formula	symmetry	theory	result
Tl2MnF8	P-1	r²SCAN+U	closest Mn–F contact distance 2.01 Å; closest Tl–F contact distance 2.12 Å
Sr2MnUS5	Cmc21, no. 36	DFT-r2SCAN	closest Mn–S contact distance 2.32 Å; closest U–S contact distance 2.64 Å; closest Sr–S contact distance 2.97 Å
Sr2Mg5Zn12	R-3m, no. 166	DFT-r2SCAN	distance between nearest zinc atoms 2.62 Å; closest Mg–Zn contact distance 2.72 Å; distance between nearest magnesium atoms 2.78 Å; closest Sr–Zn contact distance 3.29 Å
Cs2HfTe3	Cmcm, no. 63	r²SCAN+rVV10	closest Hf–Te contact distance 2.68 Å; closest Cs–Te contact distance 3.79 Å
Gd3AgGeS7	P63, no. 173	DFT-r2SCAN	closest Ge–S contact distance 2.18 Å; closest Ag–S contact distance 2.43 Å; closest Gd–S contact distance 2.81 Å
Cs3ErSc2Te6	C2/m, no. 12	r²SCAN+rVV10	closest Sc–Te contact distance 2.97 Å; closest Er–Te contact distance 3.05 Å; closest Cs–Te contact distance 3.71 Å
YAgTe2	P3m1, no. 156	r²SCAN+rVV10	closest Ag–Te contact distance 2.74 Å; closest Y–Te contact distance 3.04 Å
K2Np3VO12	C2/m, no. 12	DFT-r2SCAN	closest V–O contact distance 1.79 Å; closest Np–O contact distance 1.91 Å; closest K–O contact distance 3.20 Å
Ba2PdPuO6	R-3	r²SCAN+U	closest Pd–O contact distance 2.02 Å; closest Pu–O contact distance 2.18 Å; closest Ba–O contact distance 2.82 Å
CdIn4P4S	R3m, no. 160	r²SCAN+rVV10	closest Cd–P contact distance 2.50 Å; closest In–S contact distance 2.50 Å; closest In–P contact distance 2.53 Å
LaCoB	P4/nmm, no. 129	r²SCAN+rVV10	closest Co–B contact distance 2.00 Å; closest La–B contact distance 2.94 Å
CuPuCl4	C2/c, no. 15	r²SCAN+rVV10	closest Cu–Cl contact distance 2.12 Å; closest Pu–Cl contact distance 2.70 Å